First-principles data

Within hybrid DFT (HSE06), CaAl2O(BO3)2 (space group R32, rhombohedral) is found to have a calculated bandgap energy of 6.51 eV.

Within r²SCAN+rVV10, C3H3NO2S2 (space group P21/c, monoclinic) is found to have a hole effective mass at 25° from the a axis of 1.7 m₀ and a hole effective mass at 12° from [101] of 3.5 m₀.

Within DFT (r2SCAN), NaEuFeH6 (space group F-43m, cubic) is found to have a mean atoms-in-molecules (AIM) charge on Na of 0.85 e, a mean atoms-in-molecules (AIM) charge on Eu of 1.61 e, a mean atoms-in-molecules (AIM) charge on Fe of 0.54 e and a mean atoms-in-molecules (AIM) charge on H of -0.50 e.

Tm3Os (space group Pnma, orthorhombic) was studied in DFT (r2SCAN), where its bulk modulus B0 equals 75 GPa.